Calculated properties

RPBE on rescaled r2SCAN geometries predicts that bromine at an interstitial site in CoAl (cobalt aluminide) (Pm-3m) (HBr and H2 partial pressures of 1 bar each, compound formation neglected) (remark: not checked against measurements; run without spin, though r2SCAN would give the crystal moments; the small cell strains the interstitial, raising its energy) has a log10 of the equilibrium concentration of dissolved Br in atoms per host atom at 100 °C of -139.8, a log10 of the equilibrium concentration of dissolved Br in atoms per host atom at 400 °C of -79.7 and a log10 of the equilibrium concentration of dissolved Br in atoms per host atom at 800 °C of -51.8.